Computed values

Within r2SCAN, AlNi5 in P-62m is found to have a 450 nm reflectance of 56 %, a 550 nm reflectance of 64 %, a 633 nm reflectance of 66 % and a 650 nm reflectance of 67 %.